Computed values

Ti4Mn2N (Fd-3m); r2SCAN meta-GGA; formation enthalpy -0.66 eV atom⁻¹
SnGe (P21/m); r2SCAN meta-GGA; formation enthalpy 0.05 eV atom⁻¹
Co2NbTe6 (P-3m1); r²SCAN+rVV10; formation enthalpy -0.28 eV atom⁻¹
BiAlO3 (P2_12_12_1), spin-unpolarized; r2SCAN meta-GGA; formation enthalpy -2.19 eV atom⁻¹
CuCdO2 (P2/c); HSE06 hybrid DFT; formation enthalpy -0.84 eV atom⁻¹
AgCu2AsS4 (Pmn2_1); r2SCAN meta-GGA; formation enthalpy -0.24 eV atom⁻¹
TaNb2O5 (Pm-3n); r2SCAN meta-GGA; formation enthalpy -2.64 eV atom⁻¹
MgMnScO4 (P4/nmm); r²SCAN+U; formation enthalpy -2.80 eV atom⁻¹
HfTe2 (R-3m); rev-vdW-DF2; formation enthalpy -0.80 eV atom⁻¹
Cu3Sb2 (P3); r²SCAN+rVV10; formation enthalpy 0.02 eV atom⁻¹
Bi (I4/mcm); r²SCAN+rVV10; formation enthalpy 0.12 eV atom⁻¹
Si10B11 (P-1), spin-unpolarized; r2SCAN meta-GGA; formation enthalpy 0.06 eV atom⁻¹
La4CuTi2O11 (P4/mmm); HSE06 hybrid DFT; formation enthalpy -3.13 eV atom⁻¹
HfAl4GeSb (Amm2); r2SCAN meta-GGA; formation enthalpy -0.27 eV atom⁻¹
Fe5Co3 (P4/mbm); r2SCAN meta-GGA; formation enthalpy -0.18 eV atom⁻¹
YMo2Mn (P21/m); r2SCAN meta-GGA; formation enthalpy 0.07 eV atom⁻¹
Mn4GaAl5 (C2/m); r2SCAN meta-GGA; formation enthalpy -0.21 eV atom⁻¹
ZnRu2O5 (P63/mmc); r2SCAN meta-GGA; formation enthalpy -1.02 eV atom⁻¹
Ba5CuC2O2 (Pm); r2SCAN meta-GGA; formation enthalpy -1.11 eV atom⁻¹
Ag2AlIO6 (R3); r²SCAN+rVV10; formation enthalpy -1.06 eV atom⁻¹
Cu2BeO4 (I41/amd); r2SCAN meta-GGA; formation enthalpy -1.16 eV atom⁻¹
BaIr5B3 (P1); r2SCAN meta-GGA; formation enthalpy -0.29 eV atom⁻¹
CuInGe2P4 (I-4); r²SCAN+rVV10; formation enthalpy -0.19 eV atom⁻¹
FeTiAsSe2 (C2/m); r²SCAN+rVV10; formation enthalpy -0.69 eV atom⁻¹
CoInTeO5 (P2_1/c); r²SCAN+U+rVV10; formation enthalpy -1.42 eV atom⁻¹
La2Fe3Si4 (Cmcm), spin-unpolarized; r2SCAN meta-GGA; formation enthalpy -0.47 eV atom⁻¹
Li5SbSe (I41md); r2SCAN meta-GGA; formation enthalpy -0.98 eV atom⁻¹
AgCuFe2Te4 (I-4); r²SCAN+rVV10; formation enthalpy -0.04 eV atom⁻¹
Ba3CS (I4_1/amd); r2SCAN meta-GGA; formation enthalpy -0.93 eV atom⁻¹
LaTi3O6 (C2/c); r²SCAN+U; formation enthalpy -3.34 eV atom⁻¹
La2ReO5 (I4/m), spin-unpolarized; r2SCAN meta-GGA; formation enthalpy -3.07 eV atom⁻¹
NbCo2CdP3 (Pm); r²SCAN+rVV10; formation enthalpy -0.57 eV atom⁻¹